clean m-HfO₂(001), surface Hf atom (bonded to 6 O, and to F of the adsorbate; 1.2 Å below the adsorbate-free surface's top heavy atom) beside intact adsorbed BF3, surface coverage 0.95 nm⁻² / r2SCAN+rVV10 (remark: the surface is metastable, as it has a lower form; partly dissociated, with a bond stretched by over 18%; at best metastable, as a reacted form is lower; a bond of the surface opens) / shortest bond length Hf-O: 1.99 Å / longest bond length Hf-O: 2.29 Å / bond length Hf-F (to the adsorbate): 2.29 Å